Computed values

[PBEsol] HfSnGe2O8 in I-4m2: average ε_∞ = 4.418, static refractive index n(0) averaged over directions = 2.102, n_e − n_o = 0.117
[r2SCAN] Y2PF3 in Cmmm, point defect Si_P, site fraction 1/4: theoretical maximum gap around the Fermi energy = 0.991 eV, theoretical electronic gap between occupied and empty levels = 0.991 eV
[PET-MAD-S 1.6 (machine-learned potential)] SnGeSSe in R3m, (11-20) surface, 4.0 Å film: surface energy per unit area = 0.21 J/m²
[HSE06@PBE] Hf2ZrS6 in C2/m, sheet, 1 layer: ionization potential = 6.90 eV